Calculated properties

Crystal, Symmetry, System, Theory, Remark, Computed band-gap energy [eV]
Cu3NiPt, "Imm2, No. 44", "(010) slab, film thickness 5.3 Å", HSE06, -, 0.00
Al4CuTi5, "P4/mmm, No. 123", "(101) slab, film thickness 8.3 Å", LDA, -, 0.00
CV3, "Pnma, No. 62", "(010) slab, film thickness 6.5 Å", HSE06, -, 0.00
Rh2SnY, "I4/mmm, No. 139", -, PBEsol, -, 0.00
PtSrZn, "P4/nmm, No. 129", -, GAM, -, 0.00
AuPO4, C2/c, -, DD-r2SCANH, -, 4.37
Cl4K2O2Os, "I4/mmm, No. 139", "(101) slab, film thickness 16.3 Å", HSE06, "doubtful: the cells may differ in a second way, such as a distortion that only some of them made, so their differences needn't come from the stated change", 3.35
Ni3Rh, -, "(100) thin film, thickness ≈ 8 Å, indexed as {0001} in the underlying hexagonal cell, Fe substituted for the outermost Ni", HSE06, -, 0.00